{"compound": "wurtzite CoO(0001) with 5.7 bridging OH per nm² (a model of cobalt's native oxide) versus amorphous SiO2 with 4.1 OH per nm²", "system": "initial uptake of MoCl5 after the inhibitor acetic acid (100 Pa; a full layer wherever it stays), precursor at 10 Pa", "method": "transition-state theory on r2SCAN+rVV10 (no better than guessing on published processes)", "remark": "this method missed its lab check on sticking probabilities; first steps on ideal surfaces, not a film's selectivity; one patch of a glass that a learned potential made; the limits are for a further step that takes 1 s or no time; the slab has a lower form; this approach missed its lab check on selectivity; uptake on oxidised Co is rough", "lower limit of log10(uptake rate on oxidized Co / uptake rate on SiO2) at 250 °C": 2.9, "upper limit of lg(R_Co,ox/R_SiO2) at T = 250 °C": 17.6}